Computed values

Ir3Ni2Th (space group P6/mmm, No. 191) / r2SCAN meta-GGA (remark: metallic, and in good metals electrons carry most of the heat) / Debye sound velocity: 2.76 km s⁻¹ / highest acoustic velocity v_max over all propagation directions: 5.00 km s⁻¹ / slowest speed of sound in any crystal direction: 2.28 km s⁻¹ / Z_ac (polycrystalline): 77.0 MRayl / κ_min (Cahill, 300 K): 0.78 W m-1 K-1
BOs3Pa (space group Pm-3m, No. 221) / r2SCAN meta-GGA (remark: metallic, and in good metals electrons carry most of the heat) / Debye sound velocity: 3.14 km s⁻¹ / highest acoustic velocity v_max over all propagation directions: 5.54 km s⁻¹ / slowest speed of sound in any crystal direction: 2.53 km s⁻¹ / Z_ac (polycrystalline): 93.3 MRayl / κ_min (Cahill, 300 K): 0.89 W m-1 K-1